Simulation summary

transition-state theory on ωB97M-V//r2SCAN+rVV10 predicts that the reaction O-H* + MoO2Cl2 → O-MoO2Cl* + HCl at a full inhibitor layer of benzoic acid (bound by PhCOOH + OH* → C7H5O2* + H2O; 3.4 per nm²), less one molecule per cell, on amorphous SiO2 with 4.1 OH per nm² (1.45 nm² cell, gas at 10 Pa) (remark: not checked against measurements; one patch of a glass that a learned potential made; the slab has a lower form; with estimated vibrations) has an Arrhenius activation energy of the surface reaction starting from the adsorbed state at 400 °C of 1.03 eV.
transition-state theory on HSE06-D3(BJ)//r2SCAN+rVV10 predicts that the reaction C6H9* + H2O → BuCCH + OH* at a full inhibitor layer of 1-hexyne (bound by BuCCH + OH* → C6H9* + H2O; 5.0 per nm²) on amorphous HfO2 with 6.7 OH per nm² (1.19 nm² cell, gas at 10 Pa) (remark: r2SCAN+rVV10 missed its lab check on layers' densities and losses; one patch of a glass that a learned potential made; other bonds change too; the reference surface relaxed to a lower form) has an Arrhenius activation energy of the surface reaction starting from the adsorbed state at 250 °C of 0.70 eV, a log10 of the rate constant from the adsorbed state in s⁻¹ at 250 °C of 6.5, a base-10 logarithm of the reverse rate coefficient in s⁻¹ at 250 °C of 3.9 and a log10 of the reaction probability at 250 °C of -3.3.
transition-state theory on rev-vdW-DF2//r2SCAN+rVV10 predicts that the reaction RuCpEt(CO)2 → Ru(C5H5)(CO)2* + Et* (RuCpEt(CO)2 = dicarbonyl(cyclopentadienyl)(ethyl)ruthenium) at a full inhibitor layer of bis(dimethylamino)dimethylsilane (bound by SiMe2(NMe2)2 → SiC4H12N* + C2H6N*; 1.1 per nm²), less one molecule per cell, on bare TiN(100) slab (1.78 nm² cell, gas at 10 Pa) (remark: not checked against measurements; its electronic state is in doubt; with estimated vibrations) has an Arrhenius activation energy of the surface reaction starting from the adsorbed state at 250 °C of 0.82 eV, a log10 of the rate constant from the adsorbed state in s⁻¹ at 250 °C of 6.9, a base-10 logarithm of the reverse rate coefficient in s⁻¹ at 250 °C of 0.7 and a lg(r_f / s⁻¹) per site, reverse reaction excluded, T = 250 °C of 0.1.
transition-state theory on r2SCAN+rVV10 predicts that the reaction Ru(PhEt)(Et-chd) → Ru(PhEt)* + Et-chd* (Ru(PhEt)(Et-chd) = (1-ethyl-1,4-cyclohexadiene)(ethylbenzene)ruthenium) at a full inhibitor layer of aniline (bound by aniline → C6H6N* + ½ H2; 5.4 per nm²), less one molecule per cell, on clean copper (111) surface (1.48 nm² cell, gas at 10 Pa) (remark: not checked against measurements; a surface atom is drawn up, over an unknown barrier; from a constrained structure, not a true saddle; the inhibitors move aside, over an unknown barrier; with estimated vibrations) has an Arrhenius activation energy of the surface reaction starting from the adsorbed state at 250 °C of 3.36 eV, a log10 of the first-order pre-exponential factor for reaction of the adsorbed species in s⁻¹ at 250 °C of 15.9, a log10 of the rate constant from the adsorbed state in s⁻¹ at 250 °C of -16.5 and a log10 of the reaction probability at 250 °C of -29.8.